Simulation summary

Al2CuO4 spinel, neutral V_{Al} center, calculated in a cell of 28 atoms by vdW-DF-cx => density of states within about 0.4 eV of the Fermi energy 0.744 states/eV per atom, net spin magnetisation per cell 0.007 μB, maximum site-projected spin moment 0.003 μB
CMo3N3Ta [P3m1] by revPBE+SOC => density of states within about 0.4 eV of the Fermi energy 0.344 states/eV per atom
W3MoS4Te4 [Pm] by PBE (remark: doubtful) => density of states within about 0.4 eV of the Fermi energy 0.282 states/eV per atom
CCrMo3N3 [P3m1] by PBEsol => density of states within about 0.4 eV of the Fermi energy 0.458 states/eV per atom
AgAu4Y [F-43m], neutral Ag_{Y} center, calculated in a cell of 24 atoms by PBEsol => density of states within about 0.4 eV of the Fermi energy 0.415 states/eV per atom
Cu5ZnS4Te2 [P3m1], Sb substituting for Te (5-fold site), 1 in 6 by PBE => density of states within about 0.4 eV of the Fermi energy 0.409 states/eV per atom
Hf8C5 [R-3m] by r²SCAN+rVV10 => density of states within about 0.4 eV of the Fermi energy 0.371 states/eV per atom
Ag3Cu3Sn2 [Pm] by optB88-vdW => density of states within about 0.4 eV of the Fermi energy 0.236 states/eV per atom
antiperovskite AlCLa3 by revPBE+D3(BJ) => density of states within about 0.4 eV of the Fermi energy 0.706 states/eV per atom
BaSrAg4As4 [I41/amd] by PBE => density of states within about 0.4 eV of the Fermi energy 0.354 states/eV per atom, enthalpy of mixing ΔH_mix from the I4/mmm end members BaAg2As2 and SrAg2As2 4.544 meV atom⁻¹
TiNiSi [P4/nmm], V substituting for Ti, 25% V by PBE => density of states within about 0.4 eV of the Fermi energy 0.719 states/eV per atom
Sr2CoNiO5 [P4/mmm] by PBEsol => density of states within about 0.4 eV of the Fermi energy 0.674 states/eV per atom, spin polarization near E_F -79.28 %, maximum site-projected spin moment 2.298 μB
AgInLi4Sn2 [R-3m], Pb_{Ag} center, 1 in every 4 substituted by TPSS => density of states within about 0.4 eV of the Fermi energy 0.310 states/eV per atom
GeSi7 [R3], N_{Ge} center, 1 in every 4 substituted by PBEsol => density of states within about 0.4 eV of the Fermi energy 0.195 states/eV per atom
Nb2O8VW [Cmm2], neutral v_{O} center (site 4 of 4), calculated in a cell of 24 atoms by PBEsol (remark: not the ground state) => density of states within about 0.4 eV of the Fermi energy 0.435 states/eV per atom, spin polarization near E_F 10.65 %, net spin magnetisation per cell 4.5 μB, maximum site-projected spin moment 1.269 μB
CuO2Zn [P3m1] by PBE (remark: doubtful) => density of states within about 0.4 eV of the Fermi energy 0.707 states/eV per atom
La2CuO4 [Fmmm] by revTPSS => density of states within about 0.4 eV of the Fermi energy 0.152 states/eV per atom
Ga4In2P3Sb3 [Pmm2], Zn_{Ga} center (next to 4 Sb), 1 in every 8 substituted by WC => density of states within about 0.4 eV of the Fermi energy 0.109 states/eV per atom
CuAl2-type CrSb2 [I4/mcm], (101) surface, thickness t = 4.2 Å by r2SCAN => density of states within about 0.4 eV of the Fermi energy 0.485 states/eV per atom, spin polarization near E_F 34.07 %, maximum site-projected spin moment 3.901 μB
AgCo3In4Ni3Pd [Pm] by PBEsol => density of states within about 0.4 eV of the Fermi energy 0.996 states/eV per atom, spin polarization near E_F -40.46 %, maximum site-projected spin moment 1.486 μB
TiSi [Cmmm] by WC => density of states within about 0.4 eV of the Fermi energy 0.624 states/eV per atom
IrO4Ta [Pmn2_1], Sb_{Ta} center, 25% Sb doping by LDA => density of states within about 0.4 eV of the Fermi energy 0.278 states/eV per atom
PtAg [P-6m2], Ni substituting for Pt, 8.33% Ni by PBE => density of states within about 0.4 eV of the Fermi energy 0.553 states/eV per atom
Nb2CN [P4/mmm] by revPBE => density of states within about 0.4 eV of the Fermi energy 0.459 states/eV per atom